Computed values

Compound, Functional, Remark, Harmonic phonon specific heat at 500 K [J g⁻¹ K⁻¹], Harmonic phonon specific heat at 600 K [J g⁻¹ K⁻¹]
amorphous Hf0.53Y0.47OxNy (N/(N+O) = 0.22), r2SCAN+rVV10, a learned potential made the glass, 0.363, 0.374